Simulation summary

CsRbLiInH₆ in P3m1, #156, +1.6% biaxial strain in the (0001) plane; r²SCAN; volume: 17.7 Å³ per atom
LuMg5Pd3Zn3 in Imm2; HSE; computed band gap: 0.00 eV
CSi₁₁ in Pmm2, #25; GGA-PBEsol (remark: without LO-TO splitting); highest zone-center phonon frequency: 709 cm⁻¹
Cs₃SO₄F in P-43m, #215; r²SCAN; mean electron effective mass: 0.47 electron masses